tetragonal strontium tungstate, hole-type charge carriers by PBEsol on HSE06 bands with spin–orbit coupling (remark: The power factor isn't converged with the carriers' mesh of wavevectors; At their thermal speed the carriers would travel less than 0.5 nm between collisions, so transport in bands, which the calculation assumes, doesn't hold) → 300 K drift mobility 2.2 cm² V⁻¹ s⁻¹, 300 K thermoelectric weighted mobility (μ<sub>W</sub>) 16 cm² V⁻¹ s⁻¹, diffusivity at room temperature 0.057 cm²/s, transport relaxation time τ at room temperature 4.7 fs, relative contribution of the acoustic branches to electrical resistivity (nearest 5%) 0.00, 300 K effective mass for conductivity calculations 3.7 m_0
Ti<sub>4</sub>Sr<sub>2</sub>O<sub>9</sub>F<sub>2</sub> (C2/m, No. 12), temperature: 300 K by r²SCAN → lattice thermal conductivity along the a axis within a single 100 nm grain 1.8 W/(m·K), single-grain lattice thermal conductivity κ<sub>l</sub> (b axis, 100 nm grain) 2.9 W/(m·K), lattice thermal conductivity κ<sub>L</sub> of an individual 100 nm crystallite along the c axis 1.9 W/(m·K)
MgBaH<sub>4</sub> (Cmcm, No. 63), conduction electrons by HSE06 with spin–orbit coupling → highest power factor normalised by the relaxation time at room temperature with a Seebeck coefficient of magnitude no less than 100 microvolts per K 8.0 ×10¹⁰ W/(m K² s)
NiFeZr<sub>2</sub>Sb<sub>2</sub> (R3m, No. 160), temperature: 300 K by r²SCAN → lattice thermal conductivity along the a axis within a single 100 nm grain 10 W/(m·K), single-grain lattice thermal conductivity κ<sub>l</sub> (b axis, 100 nm grain) 10 W/(m·K), lattice thermal conductivity κ<sub>L</sub> of an individual 100 nm crystallite along the c axis 10 W/(m·K)